Ru(PF3)5 on H-precovered Ru(0001) (7.5 H/nm²), slab cell with a surface area of 1.59 nm² by RPBE//rev-vdW-DF2 (remark: the same calculation in rev-vdW-DF2 missed its lab check on clean surfaces) → adsorption energy E_ads (negative = bound) 0.33 eV, adsorption energy difference from the bare surface (positive if weaker) -0.09 eV
O3 adsorbed on fluorinated MgO(111), with 13.1 bridging F per nm², coverage 1.09 per nm², intact by ωB97M-V//r2SCAN+rVV10 (remark: not checked against measurements) → adsorption energy (negative if bound) -0.15 eV
O3 adsorbed on the clean GaSb(110) surface, associative (non-dissociative) adsorption at 0.63 nm⁻² by HSE06-D3//r2SCAN+rVV10 (remark: the same calculation in r2SCAN+rVV10 missed its lab check; at best metastable, as a reacted form is lower in r2SCAN+rVV10; a bond of the surface opens) → adsorption energy (negative if bound) -2.23 eV
SiH3N(CH3)2 adsorbed on Si-terminated tetragonal WSi2(112) precovered with 4.8 CH3 per nm², 1.24 nm² cell by RPBE//rev-vdW-DF2 (remark: the same calculation in rev-vdW-DF2 missed its lab check on clean surfaces) → adsorption energy E_ads (negative = bound) 0.25 eV
MoO2Cl2 adsorbed on Si-terminated Mo3Si(110) precovered with 8.9 Si per nm², 1.35 nm² cell by r2SCAN+rVV10//rev-vdW-DF2 (remark: the same calculation in rev-vdW-DF2 missed its lab check on clean surfaces; an adsorbed state may be short-lived) → adsorption energy E_ads (negative = bound) -2.99 eV
MeCp-precovered Rh(211) (1.7 ligands/nm²) with adsorbed O2, slab cell with a surface area of 1.78 nm² by rev-vdW-DF2 (remark: this method missed its lab check on clean surfaces; the layer rearranges into a lower form than its reference; it may split as it lands) → adsorption energy E_ads (negative = bound) -2.38 eV
ClF3 adsorbed on Si(111), with one Cl on each top Si atom, coverage 0.87 per nm², intact by RPBE-D3//r2SCAN+rVV10 (remark: not checked against measurements; at best metastable, as a reacted form is lower in r2SCAN+rVV10) → adsorption energy (negative if bound) -0.14 eV
SiMe3Cl adsorbed on Pt(111), with a quarter layer of O in fcc hollows (2×2), associative (non-dissociative) adsorption at 0.94 nm⁻² by vdW-DF2 (remark: not checked against measurements; at best metastable, as a reacted form is lower in r2SCAN+rVV10) → adsorption energy (negative if bound) -0.53 eV